Simulation summary

According to r²SCAN, Cs3BP2 (C2/c, no. 15) has a magnetic moment of 0.00 μB per atom. According to vdW-DF-cx, intermetallic Ca2LaIr (Cmcm, no. 63) has a magnetic moment of 0.00 μB per atom. At the r²SCAN level, Ba3V4O13 (barium vanadium oxide) (C2/c, no. 15) shows a magnetic moment of 0.00 μB per atom. According to r²SCAN, BaZnOTe (P3m1) has a magnetic moment of 0.00 μB per atom.